Calculated properties

Crystal & Case & Method & Remark & Result \\
\hline
amorphous InGaZnO4 of low density (5.24 g/cm³) & metal with a share of the trapped electrons at an O vacancy (charge 0) & HSE06 on r²SCAN geometries & such values missed their lab check, which had only other elements; a learned potential made the glass; some sites include a lasting rearrangement of the glass & size of the quadrupole coupling C_Q of ¹¹⁵In (mean over 19 sites where that is In) 349 MHz; size of the quadrupole coupling C_Q of ¹¹⁵In (lowest of 19 sites where that is In) 188 MHz; size of the quadrupole coupling C_Q of ¹¹⁵In (highest of 19 sites where that is In) 551 MHz; scatter (1σ) of the size of the quadrupole coupling C_Q of ¹¹⁵In (over 19 sites where that is In) 88 MHz; size of the quadrupole coupling C_Q of ¹¹⁵In (mean over the 9 sites where it's bonded to 3 O) 381 MHz; size of the quadrupole coupling C_Q of ¹¹⁵In (mean over the 9 sites where it's bonded to 4 O) 295 MHz \\
amorphous indium gallium oxide with an atomic In:Ga ratio of 3:1 & nearest metal to an H on metal at interstitial H (charge -1) & LAK on r²SCAN geometries & such values missed their lab check, which had only other elements; a learned potential made the glass; some sites aren't minima in HSE06; some sites include a lasting rearrangement of the glass; most sites probably have a lower form & size of the quadrupole coupling C_Q of ¹¹⁵In (mean over 13 sites where that is In) 231 MHz; size of the quadrupole coupling C_Q of ¹¹⁵In (lowest of 13 sites where that is In) 87 MHz; size of the quadrupole coupling C_Q of ¹¹⁵In (highest of 13 sites where that is In) 526 MHz; scatter (1σ) of the size of the quadrupole coupling C_Q of ¹¹⁵In (over 13 sites where that is In) 111 MHz; size of the quadrupole coupling C_Q of ¹¹⁵In (mean over the 4 sites where it's bonded to 4 O and 1 H) 325 MHz; size of the quadrupole coupling C_Q of ¹¹⁵In (mean over the 8 sites where it's bonded to 5 O and 1 H) 186 MHz \\
amorphous In-Ga-Zn oxide (In:Ga:Zn = 2:1:1) & nearest metal to an H on metal at an O vacancy holding one H (charge -1; with two electrons trapped on metals) & LAK on r²SCAN geometries & such values missed their lab check, which had only other elements; a learned potential made the glass; most sites may ionize in a larger cell; some sites include a lasting rearrangement of the glass; most sites are probably less stable than at charge +1 & size of the quadrupole coupling C_Q of ¹¹⁵In (mean over 4 sites where that is In) 311 MHz; size of the quadrupole coupling C_Q of ¹¹⁵In (lowest of 4 sites where that is In) 154 MHz; size of the quadrupole coupling C_Q of ¹¹⁵In (highest of 4 sites where that is In) 413 MHz; scatter (1σ) of the size of the quadrupole coupling C_Q of ¹¹⁵In (over 4 sites where that is In) 119 MHz \\
amorphous In-Zn oxide (In:Zn = 1:2) & metal atom (of those within 4 Å) whose 1s level changes most at an O vacancy (charge +2) & r²SCAN & such values missed their lab check, which had only other elements; a learned potential made the glass; some sites aren't minima in HSE06; some sites include a lasting rearrangement of the glass & size of the quadrupole coupling C_Q of ¹¹⁵In (mean over 4 sites where that is In) 251 MHz; size of the quadrupole coupling C_Q of ¹¹⁵In (lowest of 4 sites where that is In) 193 MHz; size of the quadrupole coupling C_Q of ¹¹⁵In (highest of 4 sites where that is In) 351 MHz; scatter (1σ) of the size of the quadrupole coupling C_Q of ¹¹⁵In (over 4 sites where that is In) 69 MHz \\